{"formula": "amorphous form of InGaZnO₄", "case": "O atom (bonded to 2 In and 2 Zn; to 2 In and 1 Zn without the defect; 2.45 Å from the defect) at an O vacancy holding two H (charge 0; as one H on metal and a hydroxyl; the missing O was bonded to 3 In; nearest metals In at 2.0 Å, In at 2.1 Å, In at 2.3 Å, Zn at 3.0 Å and Zn at 3.2 Å)", "xc": "DFT (r2SCAN)", "remark": "not checked against measurements; a learned potential made the glass; it may ionize in a larger cell; includes a lasting rearrangement of the glass; with the core hole its sign may differ", "O 1s binding energy shift in the initial-state approximation, relative to the O mean in the pristine film [eV]": -0.35, "initial-state O 1s core-level binding energy shift relative to the same atom in the defect-free structure [eV]": 0.60}